First-principles data

We ran r2SCAN+rVV10 on a surface Cu atom (bonded to 9 Cu, and to I of the adsorbate; level with the adsorbate-free surface's top heavy atom; one of 8 alike) beside reacted GaI3 (split into GaI (on Cu) and 2 × I (on Cu)) on clean Cu(111) surface (coverage 1.14 per nm²) (remark: other products may be lower) and found that its shortest bond length Cu-Cu is 2.48 Å, its longest bond length Cu-Cu is 2.57 Å and its bond length Cu-I (to the adsorbate) is 2.68 Å.
We ran LDA on r2SCAN+rVV10 geometries on a shorted capacitor of polar (Pca21) ZrO2 (001) between Ir(111) electrodes (8 cation planes thick, fcc Ir strained to fit the film, abrupt single-domain model, polarization counted from cubic fluorite) (remark: not checked against measurements; the electrode is strained by up to 6.2%) and found that its out-of-plane electric field in the film (negative if it opposes the polarization) is 0.0 MV/cm.